Calculated properties

Calculations on Fe2MnGe in F-43m with r²SCAN yield a Fe 3d projected DOS at the Fermi level (states/eV per Fe atom) of 0.56, a Mn 3d projected DOS at the Fermi level (states/eV per Mn atom) of 0.59, a Ge 4s projected DOS at the Fermi level (states/eV per Ge atom) of 0.050 and a Ge 4p projected DOS at the Fermi level (states/eV per Ge atom) of 0.25.
Calculations on ordered YAgGe0.5Si0.5 in P-6m2 with r²SCAN yield an Y 4d projected DOS at the Fermi level (states/eV per Y atom) of 0.46, an Ag 4d projected DOS at the Fermi level (states/eV per Ag atom) of 0.048, a Ge 4s projected DOS at the Fermi level (states/eV per Ge atom) of 0.007, a Ge 4p projected DOS at the Fermi level (states/eV per Ge atom) of 0.11 and a Si 3p projected DOS at the Fermi level (states/eV per Si atom) of 0.11.
With r²SCAN+rVV10, we obtain for Ta2NiTe6 in C2/m a Ni 3d projected DOS at the Fermi level (states/eV per Ni atom) of 0.26, a Ta 5d projected DOS at the Fermi level (states/eV per Ta atom) of 0.56, a Te 5s projected DOS at the Fermi level (states/eV per Te atom) of 0.006 and a Te 5p projected DOS at the Fermi level (states/eV per Te atom) of 0.16.
With r²SCAN, we obtain for Ba2Ag3Ga5 in P-4m2 a Ba 5d projected DOS at the Fermi level (states/eV per Ba atom) of 0.46, an Ag 4d projected DOS at the Fermi level (states/eV per Ag atom) of 0.055, a Ga 4s projected DOS at the Fermi level (states/eV per Ga atom) of 0.058 and a Ga 4p projected DOS at the Fermi level (states/eV per Ga atom) of 0.45.
Calculations on CoGa2Al6 in P-62m with r²SCAN yield a Co 3d projected DOS at the Fermi level (states/eV per Co atom) of 0.38, a Ga 4s projected DOS at the Fermi level (states/eV per Ga atom) of 0.020, a Ga 4p projected DOS at the Fermi level (states/eV per Ga atom) of 0.21 and an Al 3p projected DOS at the Fermi level (states/eV per Al atom) of 0.17.
With r²SCAN, we obtain for La2Rh8As in Amm2 a La 5d projected DOS at the Fermi level (states/eV per La atom) of 0.41, a La 4f projected DOS at the Fermi level (states/eV per La atom) of 0.076, a Rh 4d projected DOS at the Fermi level (states/eV per Rh atom) of 1.08, an As 4s projected DOS at the Fermi level (states/eV per As atom) of 0.032 and an As 4p projected DOS at the Fermi level (states/eV per As atom) of 0.34.
With r²SCAN, we obtain for Sc3Ag2Al in P4/mmm a Sc 3d projected DOS at the Fermi level (states/eV per Sc atom) of 0.73, an Ag 4d projected DOS at the Fermi level (states/eV per Ag atom) of 0.056 and an Al 3p projected DOS at the Fermi level (states/eV per Al atom) of 0.18.
With r²SCAN, we obtain for Co3S4 in C2/m a Co 3d projected DOS at the Fermi level (states/eV per Co atom) of 0.28 and a S 3p projected DOS at the Fermi level (states/eV per S atom) of 0.12.
With r²SCAN, we obtain for La2Cu4Zn3Ga in P-4m2 a La 5d projected DOS at the Fermi level (states/eV per La atom) of 1.29, a La 4f projected DOS at the Fermi level (states/eV per La atom) of 0.092, a Cu 3d projected DOS at the Fermi level (states/eV per Cu atom) of 0.10, a Zn 3d projected DOS at the Fermi level (states/eV per Zn atom) of 0.010, a Ga 4s projected DOS at the Fermi level (states/eV per Ga atom) of 0.042 and a Ga 4p projected DOS at the Fermi level (states/eV per Ga atom) of 0.56.
With r²SCAN, we obtain for Ca6Pd3Ag in P2_1/m a Ca 3d projected DOS at the Fermi level (states/eV per Ca atom) of 0.43, a Pd 4d projected DOS at the Fermi level (states/eV per Pd atom) of 0.086 and an Ag 4d projected DOS at the Fermi level (states/eV per Ag atom) of 0.030.
Calculations on MoPd2Pt in I4/mmm with r²SCAN yield a Mo 4d projected DOS at the Fermi level (states/eV per Mo atom) of 1.41, a Pd 4d projected DOS at the Fermi level (states/eV per Pd atom) of 0.20 and a Pt 5d projected DOS at the Fermi level (states/eV per Pt atom) of 0.31.
With r²SCAN, we obtain for Sr2Cu2In in Immm a Sr 4d projected DOS at the Fermi level (states/eV per Sr atom) of 0.44, a Cu 3d projected DOS at the Fermi level (states/eV per Cu atom) of 0.081, an In 5s projected DOS at the Fermi level (states/eV per In atom) of 0.029 and an In 5p projected DOS at the Fermi level (states/eV per In atom) of 0.98.
With r²SCAN, we obtain for LiLa2Al3 in R-3m a La 5d projected DOS at the Fermi level (states/eV per La atom) of 0.70, a La 4f projected DOS at the Fermi level (states/eV per La atom) of 0.088 and an Al 3p projected DOS at the Fermi level (states/eV per Al atom) of 0.34.
With r²SCAN, we obtain for Tb3Ru2Ge3 in Cmcm a Tb 5d projected DOS at the Fermi level (states/eV per Tb atom) of 0.42, a Ru 4d projected DOS at the Fermi level (states/eV per Ru atom) of 0.54, a Ge 4s projected DOS at the Fermi level (states/eV per Ge atom) of 0.020 and a Ge 4p projected DOS at the Fermi level (states/eV per Ge atom) of 0.19.
Calculations on La4GeSbSe2 in P2/m with r²SCAN+rVV10 yield a La 5d projected DOS at the Fermi level (states/eV per La atom) of 0.42, a La 4f projected DOS at the Fermi level (states/eV per La atom) of 0.065, a Ge 4s projected DOS at the Fermi level (states/eV per Ge atom) of 0.001, a Ge 4p projected DOS at the Fermi level (states/eV per Ge atom) of 0.12, a Sb 5s projected DOS at the Fermi level (states/eV per Sb atom) of 0.001 and a Sb 5p projected DOS at the Fermi level (states/eV per Sb atom) of 0.074.
With r²SCAN+U, we obtain for Tl2PbNi2O6 in C2/m a Tl 6s projected DOS at the Fermi level (states/eV per Tl atom) of 0.48, a Tl 6p projected DOS at the Fermi level (states/eV per Tl atom) of 0.042, a Pb 6s projected DOS at the Fermi level (states/eV per Pb atom) of 0.044, a Pb 6p projected DOS at the Fermi level (states/eV per Pb atom) of 0.032, a Ni 3d projected DOS at the Fermi level (states/eV per Ni atom) of 0.087 and an O 2p projected DOS at the Fermi level (states/eV per O atom) of 0.25.